{"compound": "triclinic Tc2La10Br15", "space_group": "P-1", "method": "r2SCAN+rVV10", "lanthanum 5d occupation number per atom": 1.9, "occupied La 5d band center relative to the valence band maximum [eV]": -3.07, "lanthanum 4f occupation number per atom": 0.2, "occupied La 4f band center relative to the valence band maximum [eV]": -2.53, "technetium 4d occupation number per atom": 6.2, "occupied Tc 4d band center relative to the valence band maximum [eV]": -2.04}
{"compound": "rhombohedral ReTlCl6", "space_group": "R-3", "method": "r2SCAN+rVV10", "thallium 6s occupation number per atom": 2.0, "band center ε_6s − EF of occupied Tl states [eV]": -3.74, "thallium 6p occupation number per atom": 0.7, "rhenium 5d occupation number per atom": 4.8, "band center ε_5d − EF of occupied Re states [eV]": -3.87, "chlorine 3p occupation number per atom": 5.3}
{"compound": "rhombohedral CrGeS3", "space_group": "R-3", "method": "r2SCAN+rVV10", "chromium 3d occupation number per atom": 4.7, "occupied Cr 3d band center relative to the valence band maximum [eV]": -1.95, "germanium 4s occupation number per atom": 1.2, "occupied Ge 4s band center relative to the valence band maximum [eV]": -9.44, "germanium 4p occupation number per atom": 2.3, "sulfur 3p occupation number per atom": 4.5}
{"compound": "tetragonal AgMgCa4", "space_group": "P4/mmm", "method": "r2SCAN meta-GGA", "silver 4d occupation number per atom": 9.9, "band center ε_4d − EF of occupied Ag states [eV]": -4.95}
{"compound": "orthorhombic InIrMg", "space_group": "Fddd", "method": "r2SCAN meta-GGA", "iridium 5d occupation number per atom": 8.4, "band center ε_5d − EF of occupied Ir states [eV]": -2.52, "indium 5s occupation number per atom": 1.2, "band center ε_5s − EF of occupied In states [eV]": -6.13, "indium 5p occupation number per atom": 2.4, "band center ε_5p − EF of occupied In states [eV]": -3.55}
{"compound": "cubic CuPdRhHf", "space_group": "F-43m", "method": "r2SCAN meta-GGA", "copper 3d occupation number per atom": 9.7, "band center ε_3d − EF of occupied Cu states [eV]": -2.74}
{"compound": "monoclinic InBaKSb2", "space_group": "C2/m", "method": "r2SCAN+rVV10", "indium 5p occupation number per atom": 1.9, "antimony 5s occupation number per atom": 1.7, "occupied Sb 5s band center relative to the valence band maximum [eV]": -8.62, "antimony 5p occupation number per atom": 4.2, "occupied Sb 5p band center relative to the valence band maximum [eV]": -1.56}
{"compound": "orthorhombic Sn2Y5Ge2", "space_group": "Cmce", "method": "r2SCAN meta-GGA", "germanium 4s occupation number per atom": 1.4, "band center ε_4s − EF of occupied Ge states [eV]": -8.17, "germanium 4p occupation number per atom": 3.2, "band center ε_4p − EF of occupied Ge states [eV]": -2.00}
{"compound": "PaZrMoO6", "space_group": "P-31c", "method": "r2SCAN+U", "protactinium 6d occupation number per atom": 1.6, "occupied Pa 6d band center relative to the valence band maximum [eV]": -4.11, "protactinium 5f occupation number per atom": 1.5, "occupied Pa 5f band center relative to the valence band maximum [eV]": -2.57, "zirconium 4d occupation number per atom": 1.7, "occupied Zr 4d band center relative to the valence band maximum [eV]": -3.85}
{"compound": "monoclinic MgSeO3·2H2O", "space_group": "P21/c", "method": "r2SCAN meta-GGA", "hydrogen 1s occupation number per atom": 0.4, "occupied H 1s band center relative to the valence band maximum [eV]": -7.03, "selenium 4p occupation number per atom": 2.1, "occupied Se 4p band center relative to the valence band maximum [eV]": -4.43, "oxygen 2p occupation number per atom": 5.1, "occupied O 2p band center relative to the valence band maximum [eV]": -3.00}
{"compound": "Rb3AuBi2", "space_group": "C2/c", "method": "r2SCAN+rVV10", "rubidium 4p occupation number per atom": 6.0, "occupied Rb 4p band center relative to the valence band maximum [eV]": -12.64, "gold 5d occupation number per atom": 9.8, "occupied Au 5d band center relative to the valence band maximum [eV]": -4.17, "bismuth 6s occupation number per atom": 1.8, "occupied Bi 6s band center relative to the valence band maximum [eV]": -10.44}
{"compound": "tetragonal Pt4Sr2Ge3As", "space_group": "P-4m2", "method": "r2SCAN meta-GGA", "platinum 5d occupation number per atom": 9.0, "band center ε_5d − EF of occupied Pt states [eV]": -3.75, "germanium 4s occupation number per atom": 1.6, "band center ε_4s − EF of occupied Ge states [eV]": -9.03, "germanium 4p occupation number per atom": 3.0, "band center ε_4p − EF of occupied Ge states [eV]": -3.75}
{"compound": "tetragonal CoMnYSi2", "space_group": "I-4m2", "method": "r2SCAN meta-GGA", "yttrium 4d occupation number per atom": 2.3, "band center ε_4d − EF of occupied Y states [eV]": -2.91, "manganese 3d occupation number per atom": 5.8, "band center ε_3d − EF of occupied Mn states [eV]": -2.93, "cobalt 3d occupation number per atom": 8.0, "band center ε_3d − EF of occupied Co states [eV]": -1.97}
{"compound": "hexagonal GaIrTa", "space_group": "P-6m2", "method": "r2SCAN meta-GGA", "gallium 4p occupation number per atom": 2.4, "band center ε_4p − EF of occupied Ga states [eV]": -4.00}
{"compound": "KPbPS4", "space_group": "P21/m", "method": "r2SCAN+rVV10", "potassium 3p occupation number per atom": 6.0, "occupied K 3p band center relative to the valence band maximum [eV]": -12.92, "lead 6s occupation number per atom": 2.0, "occupied Pb 6s band center relative to the valence band maximum [eV]": -6.42, "lead 6p occupation number per atom": 1.4, "phosphorus 3p occupation number per atom": 2.8}
{"compound": "rhombohedral Fe9Mo2Ta", "space_group": "R-3m", "method": "r2SCAN meta-GGA", "tantalum 5d occupation number per atom": 4.0, "band center ε_5d − EF of occupied Ta states [eV]": -2.68, "molybdenum 4d occupation number per atom": 5.4, "band center ε_4d − EF of occupied Mo states [eV]": -2.44, "iron 3d occupation number per atom": 6.7, "band center ε_3d − EF of occupied Fe states [eV]": -2.72}
{"compound": "tetragonal AuPd4La2Ge3", "space_group": "P-4m2", "method": "r2SCAN meta-GGA", "lanthanum 5d occupation number per atom": 2.0, "band center ε_5d − EF of occupied La states [eV]": -2.58, "lanthanum 4f occupation number per atom": 0.2, "band center ε_4f − EF of occupied La states [eV]": -2.01, "palladium 4d occupation number per atom": 9.3, "band center ε_4d − EF of occupied Pd states [eV]": -3.43}
{"compound": "orthorhombic Zn5IrLa6", "space_group": "Cmmm", "method": "r2SCAN meta-GGA", "lanthanum 5d occupation number per atom": 2.6, "band center ε_5d − EF of occupied La states [eV]": -1.86, "lanthanum 4f occupation number per atom": 0.2, "band center ε_4f − EF of occupied La states [eV]": -1.25, "iridium 5d occupation number per atom": 8.0, "band center ε_5d − EF of occupied Ir states [eV]": -2.52}
{"compound": "trigonal AgRhCs2H6", "space_group": "P-3m1", "method": "r2SCAN meta-GGA", "hydrogen 1s occupation number per atom": 1.3, "occupied H 1s band center relative to the valence band maximum [eV]": -2.66}
{"compound": "monoclinic ReLi2NaRb2O6", "space_group": "C2/m", "method": "r2SCAN meta-GGA", "rubidium 4p occupation number per atom": 5.9, "occupied Rb 4p band center relative to the valence band maximum [eV]": -9.47, "rhenium 5d occupation number per atom": 3.8, "occupied Re 5d band center relative to the valence band maximum [eV]": -4.59, "oxygen 2p occupation number per atom": 5.0, "occupied O 2p band center relative to the valence band maximum [eV]": -1.87}
{"compound": "orthorhombic SnPdCuS4", "space_group": "Imma", "method": "r2SCAN meta-GGA", "tin 5p occupation number per atom": 2.0, "sulfur 3p occupation number per atom": 4.6, "band center ε_3p − EF of occupied S states [eV]": -4.08}
{"compound": "tetragonal In4AuAg3Ba2", "space_group": "P-4m2", "method": "r2SCAN meta-GGA", "indium 5s occupation number per atom": 1.5, "band center ε_5s − EF of occupied In states [eV]": -5.34, "indium 5p occupation number per atom": 2.5, "band center ε_5p − EF of occupied In states [eV]": -2.20}
{"compound": "tetragonal Mo2CaSi2C", "space_group": "P4/mmm", "method": "r2SCAN meta-GGA", "molybdenum 4d occupation number per atom": 5.3, "band center ε_4d − EF of occupied Mo states [eV]": -3.08, "silicon 3p occupation number per atom": 3.0, "band center ε_3p − EF of occupied Si states [eV]": -3.41, "carbon 2p occupation number per atom": 3.2, "band center ε_2p − EF of occupied C states [eV]": -4.28}
{"compound": "rhombohedral ScGaB2O6", "space_group": "R-3", "method": "r2SCAN meta-GGA", "scandium 3d occupation number per atom": 1.1, "occupied Sc 3d band center relative to the valence band maximum [eV]": -2.97, "gallium 4s occupation number per atom": 0.5, "occupied Ga 4s band center relative to the valence band maximum [eV]": -6.37, "gallium 4p occupation number per atom": 0.8, "occupied Ga 4p band center relative to the valence band maximum [eV]": -4.35}